Calculated properties

As1 P7 S12 in P1 by r2SCAN+D3(BJ)-ATM -> harmonic average of the effective mass of holes over crystal directions 1.473 m_0, mixing energy relative to As2S3 and P2S3 in the P21/c structure -0.747 meV per atom
ordered Mg0.75Zn0.25Te in P-43m, +4.5% biaxial strain in the (111) plane by PET-OMAD-S (machine-learned potential) -> strain energy per atom 25.85 meV per atom, mean biaxial stress (tension positive) 2.744 GPa